With DFT-LDA, we obtain for lanthana [P6/mmm] (biaxial ε∥ = -2%, (0001) plane) a calculated band gap of 1.19 eV. In experiments on unstrained La2O3 (P-3m1), the band gap is 6.0 eV (approximate). With HSE06@PBE, we obtain for Ca4PI5 [I4/mmm] a calculated band gap of 2.99 eV. Calculations on zirconium silicate [P2] with HSE06@PBE yield a calculated band gap of 6.67 eV. When ZrSiO4 (phase not stated) is measured, the band gap is 6.5 eV (approximate). With DFT-LDA, we obtain for C3 Si3 Sn2 Zr2 [R3m] a calculated band gap of 0.00 eV.